Crystal & Method & R(Sb-Si_LG) in the reactant, LG = leaving group [Å] & Wiberg-Mayer bond order to the leaving group (total) & Relaxed bond stiffness (inverse compliance) of the bond being cleaved [N/m] & net charge on the dissociating ligand in the undissociated reactant from Bader analysis [e] & non-ZPE-corrected dissociation energy to fragments in their unrelaxed geometries [kJ mol⁻¹] \\
\hline
gas-phase reaction SbH2(SiH3) → SbH2 + SiH3 & PBE0-D3(BJ) & 2.574 & 1.02 & 138 & 0.05 & 253 \\